- VNbO5 [P4/nmm], +0.75% uniaxial strain along [100]: r2SCAN+D3(BJ) (remark: doubtful) electron band mass 1.56 m_e
- LaInS2 [R-3m], -1.5% biaxial strain in the (0001) plane: DFT-PBEsol electron band mass 1.07 m_e
- NaBaHgBi [F-43m], +1.5% biaxial strain in the (111) plane, other dimensions held: DFT-HSE06 (remark: doubtful) electron band mass 0.34 m_e
- NaZn2AlSe4 [I-42m]: DFT-r2SCAN electron band mass 0.17 m_e
- Mo2SSeTe2 [R3m]: r2SCAN+D3(BJ) electron band mass 0.86 m_e
- ScCuS2 [R-3m]: TASK electron band mass 0.87 m_e
- C10H10Br2N2 [P-1], at 4 GPa: HISS electron band mass 1.58 m_e
- CoAsO4 [C2/m]: DFT-r2SCAN electron band mass 1.09 m_e